Computed values

crystal & case & functional & result \\
\hline
prereaction adduct in the vapor-phase silylation ScBr$_3$ + Si$_2$H$_6$ → Sc(SiH$_3$)Br$_2$ + SiH$_3$Br & spin-zero state & ωB97X-D3(BJ) & relative entropy at 298 K and 1 bar (vs. separated reactants) -149.0 J/(mol K); r(Sc-H) for the shorter additional inter-reactant bond 2.26 Å; MBO(Sc–H) for the shorter additional inter-reactant bond 0.16; length of the longer additional bond between the reactants (Sc-H) 2.27 Å; MBO(Sc–H) for the longer additional inter-reactant bond 0.16; Hirshfeld group charge Q of the atoms originating from the first reactant -0.21 e \\
reactant-side complex (SiCl$_3$(CH$_2$CH$_2$CH$_3$) + HOSiH$_2$OSiH$_2$OH → SiCl$_2$(CH$_2$CH$_2$CH$_3$)(OSiH$_2$OSiH$_2$OH) + HCl, gas phase) & singlet; path: proton relay through the neighboring OH; second reactant: a molecular model of a pair of neighbouring silanols; surface modeled: silica & ωB97X-D3(BJ) & relative entropy at 298 K and 1 bar (vs. separated reactants) -175.8 J/(mol K); Hirshfeld group charge Q of the atoms originating from the first reactant 0.07 e \\
product complex of the gas-phase ligand exchange IrF6 + SiH3N(CH3)2 → Ir(N(CH3)2)F5 + SiH3F & quartet electronic state & ωB97X-D3(BJ) & relative entropy at 298 K and 1 bar (vs. separated reactants) -118.7 J/(mol K); Hirshfeld group charge Q of the atoms originating from the first reactant -0.52 e; spin density summed over the first reactant's atoms 2.10 \\
reactant complex of the gas-phase reaction Al(CH3CH(CH3)O)(CH3)2 + Si(NH2)4 → Al(NHSi(NH2)3)(CH3)2 + CH3CH(CH3)OH & singlet; second reactant: a molecular model of an amino group; surface modeled: silicon nitride & ωB97X-D3(BJ) & relative entropy at 298 K and 1 bar (vs. separated reactants) -203.0 J/(mol K); r(Al–N) for the extra bond linking the two reactants 2.05 Å; Al-N Mayer bond order (extra bond between the reactants) 0.55; Hirshfeld group charge Q of the atoms originating from the first reactant -0.25 e \\
the product complex of the gas-phase protolysis Al(CH3CH(CH3)O)(CH3)2 + HI → Al(CH3)2I + CH3CH(CH3)OH & singlet & ωB97X-D3(BJ) & relative entropy at 298 K and 1 bar (vs. separated reactants) -156.7 J/(mol K); Hirshfeld group charge Q of the atoms originating from the first reactant 0.07 e \\
intermediate of the gas-phase ligand exchange RuCp2 + AlCl3 → RuCpCl + AlCpCl2 & spin multiplicity 1, containing both the breaking and the forming bonds & ωB97X-D3(BJ) & relative entropy at 298 K and 1 bar (vs. separated reactants) -140.5 J/(mol K); Hirshfeld group charge Q of the atoms originating from the first reactant 0.28 e \\
Ru(C$_6$H$_6$)···CH$_3$OH precursor complex on the gas-phase oxidative-addition pathway to RuH(C$_6$H$_6$)(CH$_3$O) & S = 1 & ωB97X-D3(BJ) (ωB97X-V for some structures) & relative entropy at 298 K and 1 bar (vs. separated reactants) -128.8 J/(mol K) \\
intermediate of the gas-phase ligand exchange Al(CH3CH(CH3)O)(CH3)2 + Zn(C2H5)2 → Al(C2H5)(CH3)2 + Zn(CH3CH(CH3)O)(C2H5) & spin multiplicity 1, containing both the breaking and the forming bonds & ωB97X-D3(BJ) & relative entropy at 298 K and 1 bar (vs. separated reactants) -209.4 J/(mol K); Hirshfeld group charge Q of the atoms originating from the first reactant -0.16 e \\